We ran r²SCAN on YNiGe3 in Cmmm and found that its ρ_calc is 6.80 g/cm³, its energy above the convex hull of competing phases is -11 meV per atom, its energy of cohesion is 4.69 eV atom⁻¹ and its Fermi-level density of states is 0.25 per eV per atom.

When the (011) facet of cobalt arsenide in Pnma is calculated with r²SCAN (remark: on (011), O next to Co, H to As), the kinetic barrier to dissociation of surface-bound H2O with the r2SCAN meta-GGA is 1.23 eV, the dissociative adsorption barrier of gas-phase H2O (r2SCAN) is 0.90 eV, the r2SCAN energy of H2O fragments coadsorbed on neighboring sites is 0.33 eV and the r2SCAN transition-state energy for H2O dissociation is 0.903 eV.

We ran HSE06+D3 on Ag3InAl2Se6 in I-4 and found that its V/N is 25 Å³/atom.

When Hg2I3Br in Cm is calculated with r²SCAN+rVV10, the bulk modulus is 11 GPa.

We ran RPA, on RPBE's structures on the (0001) facet of RuRh in P-6m2 and found that its E_ads^RPA(CO) is -1.59 eV.

We ran r²SCAN on La2Cu7Al3 in P2/m and found that its surface energy γ of the lowest-energy face in its most stable termination is 0.91 J/m².

We ran r²SCAN on La36W5TeO72 in P-1 and found that its E_form is -3.5 eV atom⁻¹.

When ZnTe in F-43m is calculated with HSE06 with spin-orbit coupling where it matters, averaged at 300 K, over all directions, the average hole effective mass (HSE06) is 0.45 m0. In the lab, ZnTe (F-43m) shows a hole mass of 0.6 m_e (zinc blende, single value).

When the (110) surface of Pd5Se4 in I4/m is calculated with r²SCAN, the workfunction is 5.1 eV.

When interstitial potassium in scheelite-type barium molybdate in I41/a is calculated with r²SCAN, against HSE06's band edges, the acceptor level position above Ev is 5.29 eV.

When the (210) facet of MgGaAl in Pnma is calculated with r²SCAN, the workfunction is 4.0 eV.

We ran r²SCAN on the (31-2) surface of Ta2V3C4 in C2/m and found that its surface energy per unit area is 1.8 J/m².